Relaxed structures from a DFT study of Ar at the coincidence interface of Cu(111) with bcc Ta(110)

They can include metastable forms and reference structures, such as a clean host or a free molecule. Learned potentials proposed many of the starting structures, and made any amorphous part.

A periodic cell (ArCu97Ta40), relaxed in r2SCAN with the first 24 atoms held:
138
Lattice="7.5846 4.379 0 -2.5282 8.7579 0 0.9129 1.7468 23.9855" pbc="T T T"
Ta 0.338 3.872 20.048
Ta 3.619 4.77 20.002
Ta 6.896 5.652 20.015
Ta 4.634 7.392 20.05
Ta -0.975 8.268 20.037
Ta 0.043 10.903 19.997
Ta 3.338 11.817 20.033
Ta 1.357 6.507 20.109
Ta 2.33 9.189 20.098
Ta 5.619 10.016 20.083
Cu 1.108 2.26 22.237
Cu 2.27 4.449 22.222
Cu 5.094 4.63 22.236
Cu 1.385 11.192 22.22
Cu 3.554 6.615 22.31
Cu 6.22 6.824 22.319
Cu 0.084 9.008 22.298
Cu 5.026 13.202 22.303
Cu 4.904 8.844 22.408
Cu 3.815 10.988 22.425
Cu 6.289 11.154 22.401
Cu 7.389 9.021 22.455
Cu 1.112 6.769 22.619
Cu 2.482 8.844 22.604
Cu 2.82 2.083 0.324
Cu 0.259 2.038 0.402
Cu 4.076 4.241 0.394
Cu 6.601 4.233 0.385
Cu -0.958 8.668 0.363
Cu 2.819 10.809 0.405
Cu 5.366 10.838 0.444
Cu 1.533 4.202 0.487
Cu 2.818 6.373 0.541
Cu 5.323 6.413 0.498
Cu 1.547 8.645 0.493
Cu 4.09 8.595 0.5
Cu -1.017 4.235 0.583
Cu 0.261 6.457 0.587
Cu 1.573 1.336 2.442
Cu 0.288 3.491 2.538
Cu 2.836 3.5 2.473
Cu 5.366 3.51 2.466
Cu 4.087 5.674 2.539
Cu 6.626 5.691 2.495
Cu 0.279 7.905 2.544
Cu 2.803 7.872 2.539
Cu 1.56 10.091 2.484
Cu 4.081 10.078 2.499
Cu 5.365 12.284 2.472
Cu -0.996 5.7 2.576
Cu 1.539 5.675 2.564
Cu 5.323 7.865 2.573
Cu 0.317 0.59 4.535
Cu 1.57 2.776 4.543
Cu 4.108 2.77 4.532
Cu 0.288 9.355 4.538
Cu 4.103 11.527 4.539
Cu 2.821 4.935 4.558
Cu 0.277 4.952 4.613
Cu 5.371 4.958 4.551
Cu 1.542 7.132 4.599
Cu 4.069 7.131 4.601
Cu 6.611 7.146 4.583
Cu -0.974 7.153 4.604
Cu 2.821 9.326 4.559
Cu 5.343 9.337 4.593
Cu 0.31 2.045 6.593
Cu 2.82 2.046 6.583
Cu 1.557 4.23 6.627
Cu 4.107 4.211 6.577
Cu 6.642 4.218 6.577
Cu 2.816 6.367 6.622
Cu 5.348 6.423 6.635
Cu -0.968 8.606 6.638
Cu 1.528 8.6 6.587
Cu 4.109 8.598 6.624
Cu 2.844 10.751 6.595
Cu 0.302 6.408 6.701
Cu 6.613 8.604 6.671
Cu 5.365 10.784 6.66
Cu 2.825 3.544 8.643
Cu 6.662 5.655 8.614
Cu 1.482 10.101 8.602
Cu 2.865 12.173 8.584
Cu 0.352 3.455 8.694
Cu 4.184 5.573 8.651
Cu 0.177 7.857 8.734
Cu -0.983 10.077 8.678
Cu 4.176 10.103 8.732
Cu 5.319 12.254 8.726
Cu 1.509 5.586 8.804
Cu -0.948 5.668 8.8
Cu 5.516 7.851 8.781
Ar 2.877 7.852 9.155
Cu 5.462 4.833 10.598
Cu 1.564 11.51 10.557
Cu 0.184 9.377 10.736
Cu 1.705 2.81 10.805
Cu 6.821 6.988 10.758
Cu 5.334 13.631 10.809
Cu 0.323 4.789 10.901
Cu 3.046 5.021 10.906
Cu -1.06 7.187 10.861
Cu 5.446 9.371 10.942
Cu 3.962 11.368 10.889
Cu 1.319 6.939 11.178
Cu 4.483 7.128 11.2
Cu 2.547 9.289 11.253
Ta 0.927 1.733 13.124
Ta 5.211 5.232 13.116
Ta 1.726 11.329 13.091
Ta 1.923 4.357 13.155
Ta -0.344 6.104 13.204
Ta 6.276 7.881 13.173
Ta 0.666 8.706 13.195
Ta 4.064 9.594 13.246
Ta 4.987 12.246 13.161
Ta 2.933 6.987 13.257
Ta 3.596 4.775 15.418
Ta 6.881 5.667 15.418
Ta 0.063 10.908 15.404
Ta 3.343 11.796 15.428
Ta 0.322 3.912 15.458
Ta 1.317 6.54 15.502
Ta 4.613 7.407 15.483
Ta -0.967 8.289 15.465
Ta 2.342 9.169 15.489
Ta 5.629 10.042 15.506
Ta 0.953 1.712 17.727
Ta 1.966 4.344 17.741
Ta 5.237 5.217 17.727
Ta 1.7 11.344 17.725
Ta -0.313 6.083 17.81
Ta 2.965 6.979 17.8
Ta 6.256 7.837 17.775
Ta 0.694 8.717 17.787
Ta 3.978 9.606 17.807
Ta 4.99 12.228 17.759

A periodic cell (ArCu97Ta40), relaxed in r2SCAN with the first 24 atoms held:
138
Lattice="7.5846 4.379 0 -2.5282 8.7579 0 0.9129 1.7468 23.9855" pbc="T T T"
Ta 0.338 3.872 20.048
Ta 3.619 4.77 20.002
Ta 6.896 5.652 20.015
Ta 4.634 7.392 20.05
Ta -0.975 8.268 20.037
Ta 0.043 10.903 19.997
Ta 3.338 11.817 20.033
Ta 1.357 6.507 20.109
Ta 2.33 9.189 20.098
Ta 5.619 10.016 20.083
Cu 1.108 2.26 22.237
Cu 2.27 4.449 22.222
Cu 5.094 4.63 22.236
Cu 1.385 11.192 22.22
Cu 3.554 6.615 22.31
Cu 6.22 6.824 22.319
Cu 0.084 9.008 22.298
Cu 5.026 13.202 22.303
Cu 4.904 8.844 22.408
Cu 3.815 10.988 22.425
Cu 6.289 11.154 22.401
Cu 7.389 9.021 22.455
Cu 1.112 6.769 22.619
Cu 2.482 8.844 22.604
Cu 2.807 2.112 0.325
Cu 0.249 2.067 0.407
Cu 4.062 4.268 0.39
Cu 6.588 4.26 0.383
Cu -0.971 8.697 0.363
Cu 2.806 10.836 0.404
Cu 5.352 10.865 0.44
Cu 1.52 4.233 0.492
Cu 2.806 6.406 0.547
Cu 5.31 6.44 0.497
Cu 4.077 8.624 0.504
Cu 1.534 8.673 0.488
Cu -1.032 4.263 0.582
Cu 0.244 6.485 0.586
Cu 1.554 1.388 2.452
Cu 0.266 3.544 2.542
Cu 2.81 3.559 2.474
Cu 5.341 3.56 2.463
Cu 4.063 5.722 2.534
Cu 6.605 5.741 2.493
Cu 2.776 7.927 2.544
Cu 0.256 7.963 2.538
Cu 1.534 10.143 2.485
Cu 4.053 10.127 2.501
Cu 5.339 12.333 2.467
Cu -1.029 5.748 2.575
Cu 1.513 5.732 2.566
Cu 5.3 7.916 2.572
Cu 0.287 0.66 4.535
Cu 1.542 2.849 4.549
Cu 4.056 2.855 4.515
Cu 5.337 5.028 4.545
Cu 4.066 11.597 4.534
Cu 0.237 5.029 4.604
Cu 2.78 5.032 4.57
Cu -1.001 7.234 4.578
Cu 1.502 7.219 4.61
Cu 4.031 7.194 4.582
Cu 6.582 7.218 4.58
Cu 0.27 9.423 4.572
Cu 2.779 9.399 4.573
Cu 5.292 9.399 4.607
Cu 0.274 2.135 6.587
Cu 2.787 2.135 6.611
Cu 1.508 4.33 6.612
Cu 4.035 4.33 6.569
Cu 6.601 4.291 6.583
Cu 5.314 6.497 6.602
Cu 4.029 8.644 6.631
Cu -0.989 8.699 6.64
Cu 2.758 10.887 6.555
Cu 5.333 10.89 6.611
Cu 0.242 6.507 6.682
Cu 2.757 6.509 6.656
Cu 1.527 8.689 6.688
Cu 6.551 8.705 6.668
Cu 2.757 3.64 8.639
Cu 5.236 3.656 8.562
Cu 6.611 5.744 8.592
Cu 1.473 1.447 8.699
Cu 0.272 3.593 8.663
Cu 4.027 5.845 8.653
Cu 5.393 7.867 8.715
Cu 1.381 10.153 8.692
Cu 5.374 12.421 8.7
Cu -0.883 5.785 8.796
Cu 1.539 5.751 8.75
Cu 2.698 7.87 8.85
Cu 0.246 7.974 8.791
Ar 4.048 10.141 9.117
Cu 5.32 5.052 10.527
Cu 3.941 2.945 10.629
Cu 6.687 7.149 10.706
Cu 1.541 2.901 10.787
Cu 0.367 4.956 10.836
Cu 2.925 5.173 10.847
Cu 0.099 9.54 10.809
Cu 5.189 13.723 10.838
Cu 1.437 7.135 10.949
Cu -1.022 7.341 10.913
Cu 4.25 7.342 10.961
Cu 2.461 9.294 11.194
Cu 5.584 9.501 11.183
Cu 3.74 11.637 11.226
Ta 0.96 1.684 13.13
Ta 1.963 4.298 13.137
Ta 5.285 5.147 13.071
Ta 1.714 11.26 13.139
Ta -0.265 6.045 13.193
Ta 2.972 6.916 13.181
Ta 6.242 7.795 13.166
Ta 0.705 8.646 13.201
Ta 5.124 12.167 13.237
Ta 4.003 9.548 13.27
Ta 0.332 3.867 15.443
Ta 3.626 4.731 15.404
Ta 6.902 5.622 15.407
Ta 0.071 10.871 15.429
Ta 1.359 6.49 15.487
Ta 4.622 7.356 15.46
Ta -0.918 8.245 15.492
Ta 2.353 9.122 15.501
Ta 5.651 9.991 15.502
Ta 3.37 11.752 15.451
Ta 0.956 1.698 17.731
Ta 1.972 4.326 17.738
Ta 5.25 5.197 17.718
Ta 1.705 11.33 17.742
Ta -0.3 6.06 17.812
Ta 2.98 6.956 17.784
Ta 6.26 7.82 17.763
Ta 0.709 8.695 17.791
Ta 3.987 9.587 17.813
Ta 5.005 12.208 17.768

A periodic cell (ArCu97Ta40), relaxed in r2SCAN with the first 24 atoms held:
138
Lattice="7.5846 4.379 0 -2.5282 8.7579 0 0.9129 1.7468 23.9855" pbc="T T T"
Ta 0.338 3.872 20.048
Ta 3.619 4.77 20.002
Ta 6.896 5.652 20.015
Ta 4.634 7.392 20.05
Ta -0.975 8.268 20.037
Ta 0.043 10.903 19.997
Ta 3.338 11.817 20.033
Ta 1.357 6.507 20.109
Ta 2.33 9.189 20.098
Ta 5.619 10.016 20.083
Cu 1.108 2.26 22.237
Cu 2.27 4.449 22.222
Cu 5.094 4.63 22.236
Cu 1.385 11.192 22.22
Cu 3.554 6.615 22.31
Cu 6.22 6.824 22.319
Cu 0.084 9.008 22.298
Cu 5.026 13.202 22.303
Cu 4.904 8.844 22.408
Cu 3.815 10.988 22.425
Cu 6.289 11.154 22.401
Cu 7.389 9.021 22.455
Cu 1.112 6.769 22.619
Cu 2.482 8.844 22.604
Cu 2.835 2.06 0.328
Cu 0.275 2.012 0.399
Cu 4.09 4.218 0.394
Cu 6.613 4.209 0.382
Cu -0.943 8.642 0.363
Cu 2.833 10.787 0.408
Cu 5.382 10.813 0.443
Cu 1.546 4.175 0.483
Cu 2.831 6.349 0.535
Cu 5.337 6.389 0.498
Cu 1.562 8.623 0.497
Cu 4.105 8.572 0.501
Cu -1.001 4.211 0.581
Cu 0.276 6.431 0.593
Cu 1.603 1.285 2.438
Cu 0.314 3.443 2.534
Cu 2.863 3.459 2.476
Cu 5.391 3.469 2.469
Cu 4.111 5.631 2.538
Cu 6.653 5.647 2.491
Cu 2.831 7.828 2.54
Cu 0.308 7.859 2.546
Cu 1.588 10.049 2.488
Cu 4.108 10.034 2.503
Cu 5.388 12.239 2.464
Cu -0.973 5.648 2.583
Cu 1.567 5.627 2.56
Cu 5.355 7.824 2.573
Cu 0.355 0.527 4.53
Cu 1.614 2.692 4.521
Cu 4.148 2.712 4.534
Cu 4.139 11.466 4.539
Cu 0.314 4.878 4.604
Cu 2.861 4.882 4.574
Cu 5.406 4.899 4.551
Cu -0.954 7.092 4.578
Cu 1.585 7.063 4.593
Cu 4.122 7.079 4.592
Cu 6.652 7.081 4.59
Cu 0.344 9.274 4.554
Cu 2.86 9.262 4.566
Cu 5.37 9.265 4.623
Cu 0.366 1.963 6.598
Cu 1.611 4.105 6.587
Cu 4.149 4.155 6.599
Cu 0.302 6.326 6.62
Cu 2.901 6.324 6.62
Cu 5.414 6.337 6.642
Cu -0.925 8.524 6.62
Cu 1.616 8.464 6.631
Cu 0.366 10.691 6.568
Cu 2.889 10.687 6.581
Cu 4.163 12.903 6.574
Cu 4.139 8.502 6.685
Cu 6.67 8.518 6.693
Cu 5.386 10.702 6.668
Cu 2.969 3.293 8.59
Cu 6.752 5.544 8.634
Cu 1.644 9.864 8.609
Cu 2.929 12.107 8.573
Cu 0.32 3.313 8.742
Cu 4.329 5.567 8.737
Cu 0.265 7.815 8.678
Cu -0.907 10.007 8.667
Cu 5.387 12.14 8.719
Cu -1.019 5.57 8.759
Cu 2.982 7.811 8.778
Cu 5.448 7.759 8.799
Cu 4.111 9.949 8.77
Ar 1.712 5.565 9.136
Cu 1.691 11.325 10.525
Cu 5.636 4.677 10.648
Cu 0.329 9.238 10.664
Cu 1.817 2.717 10.844
Cu 6.793 6.835 10.83
Cu -0.998 7.045 10.822
Cu 5.517 13.564 10.795
Cu 2.743 9.06 10.948
Cu 5.389 9.245 10.899
Cu 4.071 11.273 10.876
Cu 4.333 7.051 10.961
Cu 0.191 4.607 11.137
Cu 3.339 4.801 11.21
Cu 1.409 6.938 11.241
Ta 0.902 1.789 13.13
Ta 5.247 5.327 13.133
Ta 0.709 8.769 13.148
Ta 1.665 11.42 13.075
Ta 4.959 12.303 13.147
Ta 1.859 4.423 13.237
Ta -0.38 6.172 13.231
Ta 3.001 7.022 13.248
Ta 6.207 7.942 13.186
Ta 3.957 9.675 13.193
Ta 3.589 4.823 15.446
Ta 6.88 5.711 15.431
Ta -0.966 8.33 15.439
Ta 0.047 10.953 15.397
Ta 3.321 11.843 15.422
Ta 0.283 3.958 15.48
Ta 1.313 6.587 15.504
Ta 4.598 7.458 15.494
Ta 2.32 9.214 15.47
Ta 5.583 10.09 15.493
Ta 0.951 1.73 17.725
Ta 5.237 5.234 17.737
Ta 1.691 11.366 17.725
Ta 1.955 4.365 17.757
Ta -0.324 6.107 17.814
Ta 2.958 6.997 17.802
Ta 6.247 7.859 17.777
Ta 0.69 8.734 17.769
Ta 3.963 9.627 17.799
Ta 4.987 12.245 17.754

A periodic cell (ArCu97Ta40), relaxed in r2SCAN with the first 24 atoms held:
138
Lattice="7.5846 4.379 0 -2.5282 8.7579 0 0.9129 1.7468 23.9855" pbc="T T T"
Ta 0.338 3.872 20.048
Ta 3.619 4.77 20.002
Ta 6.896 5.652 20.015
Ta 4.634 7.392 20.05
Ta -0.975 8.268 20.037
Ta 0.043 10.903 19.997
Ta 3.338 11.817 20.033
Ta 1.357 6.507 20.109
Ta 2.33 9.189 20.098
Ta 5.619 10.016 20.083
Cu 1.108 2.26 22.237
Cu 2.27 4.449 22.222
Cu 5.094 4.63 22.236
Cu 1.385 11.192 22.22
Cu 3.554 6.615 22.31
Cu 6.22 6.824 22.319
Cu 0.084 9.008 22.298
Cu 5.026 13.202 22.303
Cu 4.904 8.844 22.408
Cu 3.815 10.988 22.425
Cu 6.289 11.154 22.401
Cu 7.389 9.021 22.455
Cu 1.112 6.769 22.619
Cu 2.482 8.844 22.604
Cu 2.794 2.131 0.325
Cu 0.237 2.085 0.406
Cu 4.049 4.288 0.392
Cu 6.575 4.277 0.384
Cu -0.986 8.714 0.36
Cu 2.792 10.855 0.403
Cu 5.337 10.882 0.442
Cu 1.511 4.253 0.5
Cu 2.791 6.428 0.548
Cu 5.296 6.458 0.493
Cu 4.064 8.645 0.505
Cu 1.517 8.691 0.488
Cu -1.044 4.281 0.58
Cu 0.229 6.504 0.582
Cu 1.528 1.42 2.45
Cu 0.245 3.577 2.541
Cu 2.792 3.592 2.49
Cu 5.314 3.594 2.468
Cu 4.033 5.766 2.532
Cu 6.579 5.774 2.489
Cu 0.222 7.994 2.538
Cu 2.747 7.967 2.544
Cu 1.51 10.181 2.484
Cu 4.025 10.162 2.505
Cu 5.31 12.364 2.47
Cu -1.053 5.781 2.571
Cu 1.488 5.769 2.567
Cu 5.274 7.946 2.563
Cu 0.248 0.705 4.529
Cu 5.281 5.087 4.524
Cu 4.02 11.642 4.547
Cu 1.511 2.895 4.553
Cu 4.036 2.895 4.556
Cu 0.206 5.078 4.598
Cu 2.749 5.083 4.572
Cu -1.055 7.27 4.593
Cu 1.459 7.272 4.603
Cu 3.986 7.268 4.59
Cu 6.55 7.263 4.569
Cu 5.251 9.431 4.584
Cu 0.243 9.48 4.551
Cu 2.74 9.457 4.59
Cu 6.508 4.39 6.533
Cu 0.232 2.179 6.59
Cu 2.761 2.198 6.63
Cu 1.471 4.394 6.604
Cu 3.998 4.389 6.59
Cu 2.704 6.581 6.637
Cu 5.244 6.583 6.58
Cu 6.516 8.749 6.632
Cu -1.019 8.777 6.59
Cu 5.25 10.89 6.604
Cu 0.176 6.577 6.686
Cu 1.465 8.756 6.68
Cu 3.969 8.753 6.689
Cu 2.752 10.932 6.658
Cu 0.224 3.658 8.631
Cu 5.113 3.65 8.63
Cu 3.971 5.913 8.628
Cu 6.466 5.947 8.56
Cu 1.502 1.575 8.69
Cu 2.678 3.746 8.666
Cu 1.464 5.867 8.724
Cu 5.237 8.104 8.71
Cu -0.991 5.755 8.758
Cu 2.731 7.999 8.817
Cu 0.307 8.061 8.796
Cu 1.436 10.235 8.759
Cu 3.874 10.113 8.883
Ar 5.219 12.363 9.01
Cu 5.203 5.182 10.543
Cu 6.557 7.303 10.6
Cu 3.827 3.081 10.711
Cu 1.393 2.97 10.803
Cu 0.272 5.082 10.812
Cu 2.805 5.264 10.814
Cu 1.466 7.261 10.911
Cu 4.147 7.468 10.918
Cu 0.087 9.664 10.858
Cu 2.544 9.441 10.986
Cu 5.404 9.641 10.984
Cu 7.556 5.167 11.108
Cu -0.93 7.464 11.135
Cu 3.634 11.613 11.189
Ta 1.988 4.268 13.129
Ta 5.301 5.111 13.082
Ta 6.303 7.763 13.109
Ta 1.074 1.629 13.203
Ta -0.292 5.988 13.208
Ta 2.996 6.875 13.175
Ta 0.766 8.606 13.19
Ta 4.019 9.491 13.202
Ta 1.751 11.223 13.173
Ta 5.067 12.127 13.266
Ta 0.352 3.843 15.427
Ta 3.639 4.71 15.413
Ta 6.917 5.597 15.42
Ta 4.65 7.331 15.442
Ta 1.368 6.459 15.48
Ta -0.902 8.213 15.49
Ta 2.386 9.085 15.491
Ta 5.65 9.953 15.488
Ta 0.107 10.845 15.454
Ta 3.38 11.721 15.473
Ta 0.966 1.685 17.736
Ta 1.976 4.318 17.74
Ta 5.254 5.192 17.728
Ta 1.716 11.316 17.746
Ta -0.296 6.049 17.805
Ta 2.986 6.944 17.781
Ta 6.273 7.809 17.753
Ta 0.718 8.678 17.796
Ta 4 9.57 17.804
Ta 5.012 12.195 17.776

A periodic cell (ArCu97Ta40), relaxed in r2SCAN with the first 24 atoms held:
138
Lattice="7.5846 4.379 0 -2.5282 8.7579 0 0.9129 1.7468 23.9855" pbc="T T T"
Ta 0.338 3.872 20.048
Ta 3.619 4.77 20.002
Ta 6.896 5.652 20.015
Ta 4.634 7.392 20.05
Ta -0.975 8.268 20.037
Ta 0.043 10.903 19.997
Ta 3.338 11.817 20.033
Ta 1.357 6.507 20.109
Ta 2.33 9.189 20.098
Ta 5.619 10.016 20.083
Cu 1.108 2.26 22.237
Cu 2.27 4.449 22.222
Cu 5.094 4.63 22.236
Cu 1.385 11.192 22.22
Cu 3.554 6.615 22.31
Cu 6.22 6.824 22.319
Cu 0.084 9.008 22.298
Cu 5.026 13.202 22.303
Cu 4.904 8.844 22.408
Cu 3.815 10.988 22.425
Cu 6.289 11.154 22.401
Cu 7.389 9.021 22.455
Cu 1.112 6.769 22.619
Cu 2.482 8.844 22.604
Cu 2.823 2.104 0.321
Cu 0.267 2.059 0.406
Cu 4.081 4.261 0.39
Cu 6.607 4.251 0.385
Cu -0.954 8.687 0.363
Cu 2.825 10.824 0.402
Cu 5.371 10.855 0.441
Cu 1.539 4.224 0.492
Cu 2.825 6.396 0.542
Cu 5.329 6.432 0.496
Cu 4.095 8.614 0.502
Cu 1.55 8.662 0.492
Cu -1.013 4.255 0.584
Cu 0.263 6.476 0.591
Cu 1.585 1.37 2.449
Cu 0.3 3.528 2.541
Cu 2.847 3.54 2.478
Cu 5.373 3.538 2.456
Cu 4.097 5.71 2.535
Cu 6.639 5.726 2.491
Cu 2.809 7.907 2.543
Cu 1.561 10.127 2.478
Cu 4.089 10.108 2.501
Cu 5.373 12.314 2.471
Cu -0.992 5.734 2.583
Cu 1.553 5.717 2.563
Cu 0.285 7.942 2.551
Cu 5.334 7.9 2.573
Cu 0.338 0.635 4.534
Cu 1.593 2.823 4.546
Cu 4.116 2.82 4.533
Cu 5.387 4.987 4.52
Cu 2.812 9.386 4.546
Cu 4.117 11.567 4.54
Cu 0.308 5.013 4.592
Cu 2.835 5.005 4.573
Cu -0.967 7.199 4.616
Cu 1.552 7.191 4.615
Cu 4.079 7.18 4.597
Cu 6.633 7.192 4.575
Cu 0.308 9.396 4.57
Cu 5.344 9.378 4.61
Cu 0.336 2.113 6.597
Cu 2.856 2.099 6.604
Cu 1.585 4.297 6.622
Cu 4.117 4.284 6.568
Cu 6.673 4.268 6.56
Cu 5.382 6.428 6.565
Cu 4.044 8.67 6.598
Cu 6.666 8.675 6.61
Cu 2.849 10.841 6.596
Cu 0.308 6.47 6.7
Cu 2.833 6.475 6.677
Cu -0.947 8.663 6.657
Cu 1.562 8.655 6.655
Cu 5.367 10.821 6.696
Cu 2.873 3.563 8.629
Cu 5.407 3.592 8.57
Cu 6.764 5.675 8.588
Cu 1.599 1.387 8.691
Cu 0.447 3.56 8.703
Cu 4.077 5.668 8.656
Cu 1.58 10.135 8.678
Cu 5.381 12.261 8.739
Cu 1.611 5.734 8.799
Cu -0.844 5.852 8.823
Cu 2.7 7.921 8.792
Cu 0.3 7.991 8.774
Cu 4.002 10.215 8.773
Ar 5.321 8.009 8.995
Cu 4.162 2.946 10.584
Cu 5.521 5.021 10.567
Cu 1.764 2.93 10.802
Cu 0.294 9.552 10.781
Cu 5.407 13.674 10.777
Cu 0.418 4.95 10.879
Cu 3.081 5.159 10.914
Cu 6.957 7.036 10.932
Cu 1.572 7.15 10.948
Cu -0.866 7.334 10.907
Cu 3.998 11.524 10.879
Cu 2.711 9.343 10.951
Cu 4.371 7.307 11.23
Cu 5.543 9.649 11.198
Ta 0.956 1.697 13.123
Ta 5.232 5.2 13.087
Ta 1.685 11.289 13.092
Ta 1.95 4.317 13.164
Ta -0.288 6.066 13.206
Ta 2.923 6.936 13.249
Ta 6.229 7.864 13.232
Ta 0.688 8.663 13.169
Ta 3.956 9.576 13.238
Ta 5.04 12.193 13.158
Ta 3.608 4.749 15.421
Ta 6.886 5.64 15.401
Ta 0.059 10.88 15.415
Ta 3.343 11.769 15.416
Ta 0.32 3.886 15.465
Ta 1.32 6.509 15.513
Ta 4.599 7.381 15.496
Ta -0.955 8.26 15.455
Ta 2.325 9.141 15.49
Ta 5.617 10.017 15.495
Ta 0.948 1.7 17.727
Ta 1.964 4.33 17.746
Ta 5.246 5.203 17.723
Ta 1.699 11.335 17.729
Ta -0.317 6.074 17.814
Ta 2.967 6.965 17.799
Ta 6.252 7.828 17.776
Ta 0.692 8.707 17.782
Ta 3.972 9.597 17.808
Ta 4.992 12.213 17.75

A periodic cell (ArCu97Ta40), relaxed in r2SCAN with the first 24 atoms held:
138
Lattice="7.5846 4.379 0 -2.5282 8.7579 0 0.9129 1.7468 23.9855" pbc="T T T"
Ta 0.338 3.872 20.048
Ta 3.619 4.77 20.002
Ta 6.896 5.652 20.015
Ta 4.634 7.392 20.05
Ta -0.975 8.268 20.037
Ta 0.043 10.903 19.997
Ta 3.338 11.817 20.033
Ta 1.357 6.507 20.109
Ta 2.33 9.189 20.098
Ta 5.619 10.016 20.083
Cu 1.108 2.26 22.237
Cu 2.27 4.449 22.222
Cu 5.094 4.63 22.236
Cu 1.385 11.192 22.22
Cu 3.554 6.615 22.31
Cu 6.22 6.824 22.319
Cu 0.084 9.008 22.298
Cu 5.026 13.202 22.303
Cu 4.904 8.844 22.408
Cu 3.815 10.988 22.425
Cu 6.289 11.154 22.401
Cu 7.389 9.021 22.455
Cu 1.112 6.769 22.619
Cu 2.482 8.844 22.604
Cu 2.816 2.115 0.326
Cu 0.261 2.068 0.406
Cu 4.07 4.272 0.389
Cu 6.599 4.259 0.381
Cu -0.96 8.698 0.36
Cu 2.816 10.837 0.405
Cu 5.364 10.865 0.44
Cu 1.533 4.238 0.496
Cu 2.817 6.409 0.549
Cu 5.321 6.443 0.495
Cu 4.089 8.627 0.501
Cu 1.543 8.676 0.493
Cu -1.019 4.264 0.581
Cu 0.256 6.487 0.587
Cu 1.575 1.387 2.45
Cu 0.29 3.546 2.537
Cu 2.835 3.562 2.484
Cu 5.354 3.565 2.459
Cu 4.083 5.732 2.541
Cu 6.624 5.737 2.484
Cu 2.801 7.937 2.542
Cu 0.273 7.964 2.545
Cu 1.553 10.148 2.491
Cu 4.074 10.13 2.502
Cu 5.36 12.332 2.466
Cu -1.006 5.75 2.575
Cu 1.536 5.737 2.569
Cu 5.32 7.92 2.57
Cu 0.319 0.657 4.531
Cu 1.578 2.849 4.546
Cu 4.096 2.852 4.547
Cu 5.361 5.033 4.546
Cu 6.613 7.199 4.549
Cu 4.076 11.611 4.517
Cu 0.276 5.028 4.597
Cu 2.818 5.035 4.578
Cu -0.984 7.229 4.591
Cu 1.554 7.233 4.589
Cu 4.06 7.22 4.604
Cu 0.296 9.424 4.577
Cu 2.81 9.412 4.587
Cu 5.317 9.401 4.605
Cu 0.325 2.128 6.571
Cu 2.832 2.135 6.618
Cu 1.551 4.34 6.625
Cu 4.093 4.326 6.59
Cu 6.632 4.322 6.577
Cu 0.319 6.527 6.611
Cu 5.341 6.509 6.598
Cu 6.603 8.645 6.588
Cu 2.821 10.877 6.62
Cu 5.29 10.905 6.585
Cu 2.808 6.514 6.667
Cu -0.965 8.681 6.667
Cu 1.56 8.694 6.679
Cu 4.069 8.695 6.708
Cu 0.39 3.533 8.648
Cu 2.831 3.632 8.642
Cu 5.367 3.609 8.607
Cu 6.645 5.843 8.578
Cu 1.564 1.4 8.694
Cu 4.103 5.781 8.661
Cu 5.299 7.882 8.731
Cu 1.535 10.218 8.708
Cu 5.26 12.461 8.743
Cu 1.673 5.784 8.783
Cu 0.373 8.09 8.792
Cu 3.926 10.137 8.813
Cu 2.827 7.951 8.853
Ar -1.025 5.836 8.963
Cu 4.082 3.038 10.639
Cu 5.438 5.125 10.557
Cu 6.759 7.234 10.697
Cu 1.651 2.922 10.775
Cu 7.817 5.076 10.798
Cu 0.275 9.622 10.81
Cu 3.009 5.221 10.894
Cu 1.526 7.218 10.935
Cu 3.943 11.608 10.898
Cu 0.482 4.952 11.017
Cu 4.303 7.411 10.986
Cu 2.695 9.415 10.971
Cu -0.929 7.548 11.127
Cu 5.475 9.612 11.192
Ta 0.987 1.669 13.126
Ta 5.211 5.167 13.082
Ta 1.701 11.252 13.122
Ta 1.974 4.294 13.167
Ta -0.311 6.05 13.247
Ta 2.974 6.922 13.207
Ta 6.248 7.806 13.154
Ta 0.731 8.634 13.184
Ta 3.978 9.551 13.25
Ta 5.008 12.185 13.193
Ta 0.322 3.868 15.441
Ta 3.614 4.729 15.427
Ta 6.887 5.624 15.395
Ta 0.067 10.862 15.42
Ta 3.348 11.753 15.443
Ta 1.344 6.492 15.499
Ta 4.619 7.362 15.468
Ta -0.946 8.243 15.465
Ta 2.342 9.12 15.503
Ta 5.621 9.994 15.507
Ta 0.952 1.693 17.723
Ta 1.963 4.325 17.745
Ta 5.244 5.199 17.724
Ta 1.7 11.328 17.736
Ta -0.312 6.064 17.812
Ta 2.971 6.956 17.793
Ta 6.261 7.819 17.765
Ta 0.696 8.696 17.789
Ta 3.983 9.585 17.81
Ta 4.995 12.21 17.764
